## Y2CuZn3Ga4 [P-4m2]
r²SCAN results
shortest Zn–Ga distance: 2.40 angstrom
shortest Cu–Ga distance: 2.47 angstrom
shortest Y–Ga distance: 3.13 angstrom

## MnIr6Zn [P4/mmm]
r²SCAN results
minimum Ir–Ir interatomic distance: 2.68 angstrom
shortest Mn–Ir distance: 2.68 angstrom
shortest Ir–Zn distance: 2.71 angstrom